Calculated properties

Task: estimate the r2SCAN+U result for cerium oxychloride (space group #129).
Answer: root-mean-square displacement of Ce along one axis at 0 K 0.033 Å, root-mean-square displacement of O along one axis at 0 K 0.056 Å and root-mean-square displacement of Cl along one axis at 0 K 0.058 Å

Task: estimate the r2SCAN+U result for nickel stannate (space group #148).
Answer: root-mean-square displacement of Ni along one axis at 0 K 0.039 Å, root-mean-square displacement of Sn along one axis at 0 K 0.030 Å and root-mean-square displacement of O along one axis at 0 K 0.052 Å